formula	symmetry	system	method	result
TiV5	P-3m1, trigonal	-	PET-MAD-S 1.6 (machine-learned potential)	GH 15.11 GPa; aggregate Young's modulus Y (VRH) 43.56 GPa; elastic tensor component C11 140.2 GPa; elastic tensor component C12 121.2 GPa; elastic tensor component C13 110.2 GPa; elastic tensor component C33 153.7 GPa
Hf2MnFeRu4	I4/mmm, tetragonal	with the lattice vectors of Ta2MnFeRu4	HSE06	theoretical bandgap 0.00 eV
Zn5S2SeTe2	Cm, monoclinic	-2% biaxial strain parallel to (001)	PBEsol	frequency of the lowest Γ-point optical mode (negative values denote imaginary frequencies) 45.98 cm^-1
HfAl7	Fm-3m	-	HSE06	K0 94 GPa